Simulation summary

crystal & method & remark & result \\
\hline
Bi solute in Ag under −0.8 GPa at T = 380 °C & VASP (PBE) & positive pressure is hydrostatic tension & vacancy-impurity binding energy EB 0.305 eV; attempt frequency Γ0 1.73 THz; log base 10 of the solute diffusivity in square centimeters per second -11.71 \\
Sb solute in Rh under −1.5 GPa at T = 150 °C & VASP (PBE) & positive pressure is hydrostatic tension & vacancy-impurity binding energy EB 0.348 eV; barrier height of the exchange jump 0.801 eV; solute relaxation volume 5.92 Å3; log base 10 of the solute diffusivity in square centimeters per second -37.42 \\
Sb dissolved in Cu at 540 °C & VASP (PBE) & - & vacancy-impurity binding energy EB 0.511 eV; solute relaxation volume 12.3 Å3; activation energy Q for solute diffusion 1.40 eV; log base 10 of the solute diffusivity in square centimeters per second -10.70 \\
Ge in Cu at 520 °C and +0.4 GPa & GGA-PBEsol & positive pressure is hydrostatic tension & vacancy-impurity binding energy EB 0.230 eV; barrier height of the exchange jump 0.534 eV \\
Au dissolved in Ag at 510 °C & our DFT code (LDA) & - & vacancy-impurity binding energy EB 0.0297 eV; barrier height of the exchange jump 0.878 eV; solute relaxation volume 0.486 Å3; log base 10 of the solute diffusivity in square centimeters per second -15.35 \\
Zr solute in Cu under −0.3 GPa at T = 330 °C & our DFT code (LDA) & positive pressure is hydrostatic tension & vacancy-impurity binding energy EB 0.452 eV; solute relaxation volume 11.5 Å3; activation energy Q for solute diffusion 1.69 eV; log base 10 of the solute diffusivity in square centimeters per second -16.15 \\
Tl solute in Ag under +0.9 GPa at T = 370 °C & VASP (PBE) & positive pressure is hydrostatic tension & vacancy-impurity binding energy EB 0.166 eV; attempt frequency Γ0 1.16 THz; log base 10 of the solute diffusivity in square centimeters per second -11.30 \\
Sb solute in Ag under +1 GPa at T = 290 °C & our DFT code (LDA) & positive pressure is hydrostatic tension & vacancy-impurity binding energy EB 0.381 eV; barrier height of the exchange jump 0.529 eV; log base 10 of the solute diffusivity in square centimeters per second -15.57 \\